Calculated properties

[Ge(OH)6]2- (solvent: water), octahedral, S = 0 by ωB97M-V/SMD//B3LYP-D4 with no outer waters => Wiberg bond order of the Ge–hydroxide bond 0.54
[Ge(OH)2(H2O)]⁰(aq), trigonal-pyramidal coordination, total spin 0 by ωB97M-V/SMD//B3LYP-D4 with no outer waters => Wiberg bond order of the Ge–hydroxide bond 0.78, Wiberg bond order between Ge and coordinated water 0.30